When a crystalline AlRu gate on hafnium oxide, with 2 O/nm² at the interface is calculated with DFT-r2SCAN (remark: a learned potential made the glass), the work function of the metal surface exposed by separating the interface is 4.814 eV and the work per unit area to separate the interface without relaxation is 2.578 J/m².
When Al3Sc(111) on Sc-ended ScB2(0001) (aluminium diboride structure) is calculated with r²SCAN+rVV10, the separation work is 2.71 J/m², the W_ad (capped at 2γ_metal) is 2.71 J/m², the equilibrium wetting angle θ_eq is 36 degrees and the interface spacing is 2.62 angstrom.